{"formula": "Zr2CAs", "sg": "P63/mmc", "xc": "r2SCAN+rVV10", "volume per atom [A^3/atom]": 16.4}
{"formula": "barium hexafluorostannate (BaSnF6)", "sg": "R-3", "xc": "r2SCAN+rVV10", "volume per atom [A^3/atom]": 14.2}